Simulation summary

- Cs2SrPbBr6 (P4/mmm): r2SCAN+rVV10 electron mass (in the ab plane) 0.20 m_e, electron mass (along c) 16 m_e